DFT results

Within r²SCAN, orthorhombic PtY2 (space group Pnma) (-1% biaxial strain in the (100) plane) is found to have a calculated band gap of 0.0 eV.

Within HSE06, Ga8P3Sb5 (space group P3m1) (on the lattice of Ga8As3Sb5) is found to have a calculated band gap of 0.0 eV.

rhombohedral SbScSeTe2 (space group R-3m) was studied in SCAN, where its calculated band gap equals 0.0 eV.

rhombohedral AuCNO (space group R-3) was studied in r²SCAN+D3(BJ), where its calculated band gap equals 2.1 eV.

L10 CoPt (space group P4/mmm) (-2.25% biaxial strain in the (001) plane, other dimensions held) was studied in PBEsol+SOC, where its calculated band gap equals 0.0 eV. As measured, unstrained CoPt (phase not stated) has a band gap of 0 eV (metallic, no gap).

Within B3LYP, tetragonal OSr2Te (space group P4/nmm) (at 4 GPa) is found to have a calculated band gap of 3.2 eV.

cubic Pd5Sr (space group F-43m) was studied in HSE06, where its calculated band gap equals 0.0 eV.

Within HSE06@PBE, SrAlGeH (space group P3m1) (+2% biaxial strain in the (10-10) plane) is found to have a calculated band gap of 1.1 eV.

InGaAl4Se6 (space group Cm) (+2.25% shear strain between [010] and [001]) was studied in LDA, where its calculated band gap equals 1.4 eV.

orthorhombic C2H6Cl5TaTe (space group Cmc2_1) (+3.6% shear strain between [010] and [001]) was studied in HSE06+D3, where its calculated band gap equals 2.8 eV.

Within HISS, C12H16NiO2Se8 (space group P-1) is found to have a calculated band gap of 0.7 eV.

Within r²SCAN0, rhombohedral CsBr3 (cesium tribromide) (space group R-3m) is found to have a calculated band gap of 4.3 eV.

monoclinic Ba3O6Sr2Zn (space group C2) was studied in mBJ, where its calculated band gap equals 4.3 eV.

tetragonal ClF4NO (space group I4cm) (at 1 GPa) was studied in rev-vdW-DF2, where its calculated band gap equals 2.0 eV.

monoclinic Mg2N3Ta (space group C2/c) (+1.5% uniaxial strain along [010], other dimensions held) was studied in DD-RSH-CAM, where its calculated band gap equals 3.1 eV.

Within r²SCAN, HgMg7S6Se2 (space group P3m1) is found to have a calculated band gap of 1.8 eV.

Within GGA-PBEsol, orthorhombic CN2NbW2 (space group Amm2) (-2% uniaxial strain along [100]) is found to have a calculated band gap of 0.0 eV.

trigonal Ge2S2SnTe (space group P-3m1) was studied in TPSSh (remark: doubtful: the gap is so narrow that the bands may be crossed or inverted), where its calculated band gap equals 0.1 eV.

orthorhombic ScOBr (scandium oxybromide) (space group Pmmn) was studied in r²SCAN+D3(BJ), where its calculated band gap equals 3.8 eV.

Within r²SCAN+D4, tetragonal HNaO (space group P4/nmm) is found to have a calculated band gap of 4.2 eV.

Within LDA, orthorhombic PtSnZn2 (space group Cmc2_1) is found to have a calculated band gap of 0.0 eV.

Within r²SCANh, langasite-type Fe3O14SbSi2Sr3 (spins 120° order) is found to have a calculated band gap of 3.7 eV.

Within r²SCAN, tetragonal Pb2SnSrTe4 (space group P4/mmm) (+2.25% shear strain between [110] and [001]) is found to have a calculated band gap of 0.9 eV.

rhombohedral BiOF (bismuth oxide fluoride) (space group R-3m) (on the lattice of HoOF) was studied in DD-RSH-CAM, where its calculated band gap equals 4.7 eV. Experimentally, unstrained BiOF (P4/nmm) has a band gap of 3.6 eV (direct).